According to HSE06, trigonal CaLaPd₂As₂ [P-3m1] (remark: doubtful: it includes the strain energy of another functional's geometry) has an enthalpy of formation of -1.32 eV atom⁻¹.
At the PET-OMAD-S+D3(BJ) (machine-learned potential) level, tetragonal Hg₂GeSiP₄ [I-4] shows a C44 of 49.18 GPa, a ν_VRH of 0.312, an aggregate compressional wave velocity VP of 4.665 km s⁻¹, a vt (polycrystal) of 2.438 km s⁻¹ and an elastic Debye temperature θD of 295.0 K.
According to PBEsol, tetragonal Ti₄Ru₅Al [P4/mmm] has an enthalpy of formation of -0.75 eV atom⁻¹.
At the PBEsol level, V4CuNi3 [Fmm2] (-1.5% biaxial strain in the (001) plane) shows a DOS within ~0.2 eV of EF of 1.080 states/eV per atom, an energy difference ΔE with respect to the unstrained lattice of 6.538 meV per atom and a mean in-plane stress σ∥ (positive = tensile) of -6.012 GPa.
According to RPA@PBEsol, orthorhombic Pt₂Ni [Immm] (opposite spins on successive (001) layers) (remark: doubtful: it includes the strain energy of another functional's geometry) has a relative energy E_rel (FM-initialized state taken as zero) of 28.55 meV per Ni atom.
At the PBEsol level, rhombohedral Zn₃Hg₄STe₆ [R3m] shows a cell volume per atom of 30.4 Å3/atom.
According to PET-MAD-S 1.6 (machine-learned potential), Fr2NiH4 [I4/mmm] has a cell volume per atom of 25.4 Å3/atom.
According to PET-OMat-S (machine-learned potential), tetragonal Co₂Ni₃Al₃ [P4/mmm] (remark: without LO-TO splitting) has a highest Γ-point phonon frequency of 329 cm^-1.
According to PBEsol, tetragonal Mn₂SnAl [P4/mmm] has a ρ of 7.391 g/cm3, a mean nearest-neighbour (NN) spacing of 2.637 Å, a lattice parameter a of 3.193 Å, a lattice parameter c of 5.632 Å and a mean distance between the tin site and the 14 closest atoms of 2.864 Å.
At the PET-MAD-S 1.6 (machine-learned potential) level, rhombohedral HgZn₄SSe₄ [R3m] shows a polycrystalline shear modulus in the Voigt-Reuss-Hill approximation of 26.06 GPa, an isotropic Young's modulus in the Voigt–Reuss–Hill (VRH) scheme of 68.18 GPa, a C11 of 96.41 GPa, a C12 of 39.31 GPa, a C13 of 36.46 GPa and a C33 of 116.5 GPa.
According to r2SCAN, tetragonal Sc₅Ag₄Zn [P4/mmm] (-3% strain applied along the [110] axis) (remark: doubtful) has an energy difference ΔE with respect to the unstrained lattice of 4.873 meV per atom.
At the r2SCAN level, monoclinic MgTa₂O₆ [C2/m] (constrained to the MgV₂O₆ lattice) shows a mean nearest-neighbour (NN) spacing of 1.842 Å and a mean distance between the tantalum site and the 5 closest atoms of 1.934 Å.
According to r2SCAN, trigonal Sb₂AlNAs₂ [P-3m1] has a DOS within ~0.2 eV of EF of 0.220 states/eV per atom.
According to TASK, tetragonal WPd₂Ag [P4/mmm] (under an applied pressure of 16 GPa) has a DOS within ~0.2 eV of EF of 0.782 states/eV per atom and an avg. Fermi velocity vF of 4.517 10⁵ m/s.
At the SevenNet-0 (machine-learned potential) level, monoclinic MgGeIn₂Ga₂O₈ [Cm] (remark: doubtful: it relaxed to a cell whose proportions differ from the given one's by over 8%) shows a cell volume per atom of 12.6 Å3/atom.
According to r2SCAN+rVV10, CsRbReO4 [I-4] has an electron band mass of 1.67 m_0.